First-principles data

Compound, Symmetry, Case, Method, E(ε) − E(0) [meV per atom], Average of the two in-plane principal stresses (tension taken as positive) [GPa]
Fr2AgAsCl6, #225, -1.2% biaxial strain in the (001) plane, MS-B86bl, 0.269, -0.145